Calculated properties

Compound & Symmetry & Case & Functional & Remark & Calculated bandgap narrowing [eV] & VBM shift relative to the perfect crystal [eV] & Conduction band minimum relative to that of the pristine bulk [eV] \\
\hline
SiC & #216 & anti-phase boundary on the (110) plane, slid off the ideal structure parallel to the fault plane, biaxially compressed by 2% in that plane, fault repeat distance 30 Å & HSE06 on r²SCAN geometries & not checked against measurements; a shift away from the gap comes only from the repetition; not converged with the faults' spacing & 0.645 & 0.688 & 0.043 \\